Compound & Space group & Functional & Remark & Energy of formation [eV per atom] \\
\hline
cubic NaAgTe & F-43m & WC & doubtful: it includes the strain energy of another functional's geometry & -0.42 \\
tetragonal Rb2AsCl5 & I4mm & r2SCAN+D4 & - & -1.60 \\
CaSn2S3 & P-3m1 & LDA & - & -1.10 \\
rhombohedral Sr2BiSbO6 & R-3 & PBEsol+D3(BJ) & - & -2.20 \\